Calculated properties

gaseous Y(OH)3, name: trihydroxoyttrium / binary-encounter-Bethe (BEB) theory on G0W0 levels//ωB97X-D3(BJ) (remark: not checked against measurements) / electron-impact ionization rate coefficient (Maxwellian electrons, kT = 2 eV): 2.6e-16 m³/s / electron-impact ionization rate coefficient (Maxwellian electrons, kT = 3 eV): 2.3e-15 m³/s / electron-impact ionization rate coefficient (Maxwellian electrons, kT = 5 eV): 1.5e-14 m³/s / electron-impact ionization rate coefficient (Maxwellian electrons, kT = 10 eV): 7.4e-14 m³/s
gaseous W(CO)2(NH3), name: amminedicarbonyltungsten / binary-encounter-Bethe (BEB) theory on G0W0 levels//ωB97X-D3(BJ) (remark: not checked against measurements) / electron-impact ionization rate coefficient (Maxwellian electrons, kT = 2 eV): 2.6e-15 m³/s / electron-impact ionization rate coefficient (Maxwellian electrons, kT = 3 eV): 1.1e-14 m³/s / electron-impact ionization rate coefficient (Maxwellian electrons, kT = 5 eV): 4.5e-14 m³/s / electron-impact ionization rate coefficient (Maxwellian electrons, kT = 10 eV): 1.6e-13 m³/s
gaseous Y(EtCp)2, name: bis(ethylcyclopentadienyl)yttrium / binary-encounter-Bethe (BEB) theory on G0W0 levels//ωB97X-D3(BJ) (remark: not checked against measurements) / electron-impact ionization rate coefficient (Maxwellian electrons, kT = 2 eV): 5.7e-15 m³/s / electron-impact ionization rate coefficient (Maxwellian electrons, kT = 3 eV): 2.2e-14 m³/s / electron-impact ionization rate coefficient (Maxwellian electrons, kT = 5 eV): 8.9e-14 m³/s / electron-impact ionization rate coefficient (Maxwellian electrons, kT = 10 eV): 3.5e-13 m³/s
gaseous In(C5Me5)Me2, name: dimethyl(pentamethylcyclopentadienyl)indium / binary-encounter-Bethe (BEB) theory on G0W0 levels//ωB97X-D3(BJ) (remark: not checked against measurements) / electron-impact ionization rate coefficient (Maxwellian electrons, kT = 2 eV): 2e-15 m³/s / electron-impact ionization rate coefficient (Maxwellian electrons, kT = 3 eV): 1.2e-14 m³/s / electron-impact ionization rate coefficient (Maxwellian electrons, kT = 5 eV): 6.3e-14 m³/s / electron-impact ionization rate coefficient (Maxwellian electrons, kT = 10 eV): 2.9e-13 m³/s
gaseous BH, name: boron monohydride / binary-encounter-Bethe (BEB) theory on G0W0 levels//ωB97X-D3(BJ) (remark: not checked against measurements) / electron-impact ionization rate coefficient (Maxwellian electrons, kT = 2 eV): 1.7e-16 m³/s / electron-impact ionization rate coefficient (Maxwellian electrons, kT = 3 eV): 1.1e-15 m³/s / electron-impact ionization rate coefficient (Maxwellian electrons, kT = 5 eV): 6e-15 m³/s / electron-impact ionization rate coefficient (Maxwellian electrons, kT = 10 eV): 2.6e-14 m³/s
gaseous Rh(iPr-amd)(CO)2, name: dicarbonyl(N,N'-diisopropylacetamidinato)rhodium / binary-encounter-Bethe (BEB) theory on G0W0 levels//ωB97X-D3(BJ) (remark: not checked against measurements) / electron-impact ionization rate coefficient (Maxwellian electrons, kT = 2 eV): 1.5e-15 m³/s / electron-impact ionization rate coefficient (Maxwellian electrons, kT = 3 eV): 9.6e-15 m³/s / electron-impact ionization rate coefficient (Maxwellian electrons, kT = 5 eV): 5.6e-14 m³/s / electron-impact ionization rate coefficient (Maxwellian electrons, kT = 10 eV): 2.8e-13 m³/s
gaseous LaEt3, name: triethyllanthanum / binary-encounter-Bethe (BEB) theory on Hartree-Fock orbitals with an ωB97M-V threshold (remark: not checked against measurements) / electron-impact ionization rate coefficient (Maxwellian electrons, kT = 2 eV): 1.8e-15 m³/s / electron-impact ionization rate coefficient (Maxwellian electrons, kT = 3 eV): 9.6e-15 m³/s / electron-impact ionization rate coefficient (Maxwellian electrons, kT = 5 eV): 4.5e-14 m³/s / electron-impact ionization rate coefficient (Maxwellian electrons, kT = 10 eV): 1.9e-13 m³/s
gaseous ScCl3(thf), name: trichloro(tetrahydrofuran)scandium / binary-encounter-Bethe (BEB) theory on G0W0 levels//ωB97X-D3(BJ) (remark: not checked against measurements) / electron-impact ionization rate coefficient (Maxwellian electrons, kT = 2 eV): 4.9e-16 m³/s / electron-impact ionization rate coefficient (Maxwellian electrons, kT = 3 eV): 4.7e-15 m³/s / electron-impact ionization rate coefficient (Maxwellian electrons, kT = 5 eV): 3.3e-14 m³/s / electron-impact ionization rate coefficient (Maxwellian electrons, kT = 10 eV): 1.8e-13 m³/s
gaseous S(OEt)2, name: diethoxosulfur / binary-encounter-Bethe (BEB) theory on Hartree-Fock orbitals with an ωB97M-V threshold (remark: not checked against measurements) / electron-impact ionization rate coefficient (Maxwellian electrons, kT = 2 eV): 4.1e-16 m³/s / electron-impact ionization rate coefficient (Maxwellian electrons, kT = 3 eV): 2.9e-15 m³/s / electron-impact ionization rate coefficient (Maxwellian electrons, kT = 5 eV): 1.9e-14 m³/s / electron-impact ionization rate coefficient (Maxwellian electrons, kT = 10 eV): 1e-13 m³/s
gaseous Cr(acac)3, name: tris(acetylacetonato)chromium / binary-encounter-Bethe (BEB) theory on G0W0 levels//ωB97X-D3(BJ) (remark: not checked against measurements) / electron-impact ionization rate coefficient (Maxwellian electrons, kT = 2 eV): 1.6e-15 m³/s / electron-impact ionization rate coefficient (Maxwellian electrons, kT = 3 eV): 1.1e-14 m³/s / electron-impact ionization rate coefficient (Maxwellian electrons, kT = 5 eV): 6.9e-14 m³/s / electron-impact ionization rate coefficient (Maxwellian electrons, kT = 10 eV): 3.5e-13 m³/s
gaseous SF4Br, name: bromotetrafluorosulfur / binary-encounter-Bethe (BEB) theory on G0W0 levels//ωB97X-D3(BJ) (remark: not checked against measurements; a species has a lower, rearranged form) / electron-impact ionization rate coefficient (Maxwellian electrons, kT = 2 eV): 9.4e-17 m³/s / electron-impact ionization rate coefficient (Maxwellian electrons, kT = 3 eV): 1e-15 m³/s / electron-impact ionization rate coefficient (Maxwellian electrons, kT = 5 eV): 8.9e-15 m³/s / electron-impact ionization rate coefficient (Maxwellian electrons, kT = 10 eV): 5.7e-14 m³/s
gaseous ScCl2(NEt2), name: dichloro(diethylamido)scandium / binary-encounter-Bethe (BEB) theory on Hartree-Fock orbitals with an ωB97M-V threshold (remark: not checked against measurements) / electron-impact ionization rate coefficient (Maxwellian electrons, kT = 2 eV): 5.3e-16 m³/s / electron-impact ionization rate coefficient (Maxwellian electrons, kT = 3 eV): 4.2e-15 m³/s / electron-impact ionization rate coefficient (Maxwellian electrons, kT = 5 eV): 2.8e-14 m³/s / electron-impact ionization rate coefficient (Maxwellian electrons, kT = 10 eV): 1.5e-13 m³/s